Calculated properties

[transition-state theory on HSE06-D3(BJ)//r2SCAN+rVV10] amorphous SiO₂ surface bearing 4.1 OH groups per nm², reaction O-[C4H12NSi]* + WF6 → O-WF5* + [C4H12NSi]F at a full inhibitor layer of bis(dimethylamino)dimethylsilane (bound by SiMe2(NMe2)2 + H* → SiC4H12N* + C2H7N; 2.1 per nm²), less one molecule per cell,, 1.45 nm² cell, gas at 10 Pa (remark: not checked against measurements; one patch of a glass that a learned potential made; the reference layer relaxed to a lower form; the slab has a lower form; with estimated vibrations): log10 of the forward rate constant from the adsorbed state (s⁻¹) at 400 °C = -5.6
[transition-state theory on rev-vdW-DF2//r2SCAN+rVV10] amorphous Si₃N₄ surface with 4.3 NH₂ nm⁻² and 4.3 NH nm⁻², reaction [CH3O3S]* + Ru(EtCp)2 → EtCp* + [CH3O3S]Ru(EtCp) (Ru(EtCp)2 = bis(ethylcyclopentadienyl)ruthenium) at a full inhibitor layer of methanesulfonic acid (bound by MeSO3H + NH2* → CH3SO3* + NH3; 3.4 per nm²), less one molecule per cell,, 1.16 nm² cell, gas at 10 Pa (remark: not checked against measurements; from a constrained structure, not a true saddle; its edge-sharing tetrahedra may be unusually reactive; one patch of a glass that a learned potential made; the slab has a lower form; with estimated vibrations): log10 of the forward rate constant from the adsorbed state (s⁻¹) at 250 °C = -36.7
[transition-state theory on ωB97M-V//r2SCAN+rVV10] amorphous HfO₂ surface bearing 6.7 OH groups per nm², reaction O-H* + Ru(tmm)(CO)3 → O-Ru(CO)3(tmm·H)* (Ru(tmm)(CO)3 = tricarbonyl(trimethylenemethane)ruthenium) at a full inhibitor layer of butylphosphonic acid (bound by BuPO3H2 + OH* → PC4H10O3* + H2O; 3.3 per nm²), 1.19 nm² cell, gas at 10 Pa (remark: not checked against measurements; a higher saddle may lie on the way; from a constrained structure, not a true saddle; one patch of a glass that a learned potential made; with estimated vibrations): log10 of the forward rate constant from the adsorbed state (s⁻¹) at 250 °C = -14.2
[transition-state theory on rev-vdW-DF2//r2SCAN+rVV10] bare Ru(0001) surface, reaction HfCp(NMe2)3 → Hf(C5H5)(NMe2)2* + NMe2* (HfCp(NMe2)3 = (cyclopentadienyl)tris(dimethylamido)hafnium) at a full inhibitor layer of hexanethiol (bound by HexSH → C6H13S* + ½ H2; 5.7 per nm²), 1.57 nm² cell, gas at 10 Pa (remark: not checked against measurements; a structure isn't fully relaxed; a surface atom is drawn up, over an unknown barrier; from a constrained structure, not a true saddle; the inhibitors move aside, over an unknown barrier; with estimated vibrations): log10 of the forward rate constant from the adsorbed state (s⁻¹) at 250 °C = -59.0
[transition-state theory on rev-vdW-DF2//r2SCAN+rVV10] amorphous Al₂O₃ surface bearing 7.2 OH groups per nm², reaction O-H* + AlMe2(OiPr) → O-AlMe2* + iPrOH (AlMe2(OiPr) = isopropoxodimethylaluminium) at a full inhibitor layer of acetic acid (bound by AcOH + OH* → C2H3O2* + H2O; 5.4 per nm²), less one molecule per cell,, 1.11 nm² cell, gas at 10 Pa (remark: not checked against measurements; one patch of a glass that a learned potential made; the reference layer relaxed to a lower form; the slab has a lower form; with estimated vibrations): log10 of the forward rate constant from the adsorbed state (s⁻¹) at 250 °C = -3.6
[transition-state theory on rev-vdW-DF2//r2SCAN+rVV10] non-crystalline Ta₂O₅ with 4.7 OH nm⁻², on which O-H* + MoO₂Cl₂ → O-MoO₂Cl* + HCl has taken place, reaction MoO2Cl* + H2 → MoHOCl(OH)*, 1.27 nm² cell, gas at 10 Pa (remark: not checked against measurements; one patch of a glass that a learned potential made; the adsorbed and transition states count from slightly different forms of the surface; the precursor's own reaction is doubtful; the reference surface relaxed to a lower form; the slab has a lower form; with estimated vibrations): log10 of the forward rate constant from the adsorbed state (s⁻¹) at 250 °C = -4.1
[transition-state theory on ωB97M-V//r2SCAN+rVV10] amorphous WO₃ with 4.1 OH/nm² (model of the native oxide on W), reaction Hf(OtBu)4 → Hf(OtBu)3* + OtBu* (Hf(OtBu)4 = tetrakis(tert-butoxo)hafnium), 1.46 nm² cell, gas at 10 Pa (remark: r2SCAN+rVV10 missed its lab check on sticking probabilities; a higher saddle may lie on the way; one patch of a glass that a learned potential made; with estimated vibrations): log10 of the forward rate constant from the adsorbed state (s⁻¹) at 250 °C = 9.3
[transition-state theory on rev-vdW-DF2//r2SCAN+rVV10] bare Mo(110) surface, reaction Hf(NMe2)4 → Hf(NMe2)3* + NMe2* (Hf(NMe2)4 = tetrakis(dimethylamido)hafnium) at a full inhibitor layer of pyridine (bound by pyridine → C5H4N* + ½ H2; 4.6 per nm²), less one molecule per cell,, 1.54 nm² cell, gas at 10 Pa (remark: not checked against measurements; with estimated vibrations): log10 of the forward rate constant from the adsorbed state (s⁻¹) at 250 °C = -9.8
[transition-state theory on HSE06-D3(BJ)//r2SCAN+rVV10] amorphous TiO2 with 4.1 OH per nm², reaction O-H* + MoCl5 → O-MoCl4* + HCl at a full inhibitor layer of butylphosphonic acid (bound by BuPO3H2 + OH* → PC4H10O3* + H2O; 3.4 per nm²), less one molecule per cell,, 1.46 nm² cell, gas at 10 Pa (remark: not checked against measurements; from a constrained structure, not a true saddle; one patch of a glass that a learned potential made; the reference layer relaxed to a lower form; with estimated vibrations): log10 of the forward rate constant from the adsorbed state (s⁻¹) at 400 °C = -0.5
[transition-state theory on rev-vdW-DF2//r2SCAN+rVV10] bare Cu(111), reaction MoO2Cl2 → MoO2Cl* + Cl* at a full inhibitor layer of acetylacetone (enol) (bound by Hacac → C5H7O2* + ½ H2; 2.7 per nm²), less one molecule per cell,, 1.48 nm² cell, gas at 10 Pa (remark: not checked against measurements; from a constrained structure, not a true saddle; the inhibitors move aside, over an unknown barrier; with estimated vibrations): log10 of the forward rate constant from the adsorbed state (s⁻¹) at 400 °C = 13.1
[transition-state theory on optB88-vdW//r2SCAN+rVV10] bare W(110) surface, reaction Hf(NEtMe)4 → Hf(NEtMe)3* + NEtMe* (Hf(NEtMe)4 = tetrakis(ethylmethylamido)hafnium) at a full inhibitor layer of ethanol (bound by EtOH → C2H5O* + ½ H2; 6.7 per nm²), less one molecule per cell,, 1.48 nm² cell, gas at 10 Pa (remark: not checked against measurements; a higher saddle may lie on the way; from a constrained structure, not a true saddle; the reference layer relaxed to a lower form; with estimated vibrations): log10 of the forward rate constant from the adsorbed state (s⁻¹) at 250 °C = -26.2
[transition-state theory on rev-vdW-DF2//r2SCAN+rVV10] bare Co(0001), reaction Ru(EtCp)2 → Ru(EtCp)* + EtCp* (Ru(EtCp)2 = bis(ethylcyclopentadienyl)ruthenium) at a full inhibitor layer of acetic acid (bound by AcOH → C2H3O2* + ½ H2; 6.8 per nm²), 1.47 nm² cell, gas at 10 Pa (remark: not checked against measurements; a structure isn't fully relaxed; a surface atom is drawn up, over an unknown barrier; from a constrained structure, not a true saddle; with estimated vibrations): log10 of the forward rate constant from the adsorbed state (s⁻¹) at 250 °C = -39.1
[transition-state theory on rev-vdW-DF2//r2SCAN+rVV10] hydroxylated monoclinic ZrO₂(1̄11) facet bearing 4.5 bridging OH groups per square nanometer, reaction Ru(chd)(CO)3 → RuC9H8O3* (in which its C bonds to the surface's O; Ru(chd)(CO)3 = tricarbonyl(1,3-cyclohexadiene)ruthenium), 1.33 nm² cell, gas at 10 Pa (remark: this method missed its lab check on sticking probabilities; with estimated vibrations): log10 of the forward rate constant from the adsorbed state (s⁻¹) at 250 °C = 2.6
[transition-state theory on rev-vdW-DF2//r2SCAN+rVV10] wurtzite CoO(0001) with 5.7 bridging OH per nm² (a model of cobalt's native oxide), reaction O-H* + Ru(EtCp)2 → O-Ru(EtCp)* + EtCpH (Ru(EtCp)2 = bis(ethylcyclopentadienyl)ruthenium) at a full inhibitor layer of aniline (bound by aniline + OH* → C6H6N* + H2O; 3.6 per nm²), 1.40 nm² cell, gas at 10 Pa (remark: not checked against measurements; a higher saddle may lie on the way; an unconfirmed saddle; other bonds change too; this method nearly closes the oxide's gap; with estimated vibrations): log10 of the forward rate constant from the adsorbed state (s⁻¹) at 250 °C = -14.8
[transition-state theory on optB88-vdW//r2SCAN+rVV10] AlN(0001) with 0.75 ML NH₂ + 0.25 ML NH₃ on the surface Al atoms, reaction N-H* + MoO2Br2 → N-MoOBr2(OH)*, 1.00 nm² cell, gas at 10 Pa (remark: r2SCAN+rVV10 missed its lab check on sticking probabilities; a lower path may exist; a proton moves first, over the path's highest saddle; includes a surface proton's move; other bonds change too; the polar slab has an unscreened field; with estimated vibrations): log10 of the forward rate constant from the adsorbed state (s⁻¹) at 250 °C = 13.0